ScSi3N5 (space group I4/m) by r²SCAN => energy of formation -1.40 eV per atom
BaLaO6V2 (space group P4/nmm, No. 129) by HSE (remark: the magnetic order is undecided) => largest atomic moment 1.45 μB, magnetisation 0.00 T, lead of parallel spins over the best other order -9 meV per magnetic atom